Ru2GeSi (P21), +0.75% uniaxial strain along [010] by PET-OMat-S (machine-learned potential) => atomic volume 14.0 Å³ per atom
Fe4CoNi (Pm, #6) by EAM (force field) => atomic volume 11.5 Å³ per atom